Simulation summary

| Compound | Space group | Method | Calculated GLLB-SC direct–fundamental gap difference [eV] |
|---|---|---|---|
| Na2S2O7 | P-1 | GLLB-SC | 0.09 |
| scheelite-type WPbO$_4$ | - | GLLB-SC | 0.11 |
| rutile GeO$_2$ | - | GLLB-SC | 0.00 |
| tetragonal AlGeSbO$_6$ | P4$_2$nm | GLLB-SC | 0.00 |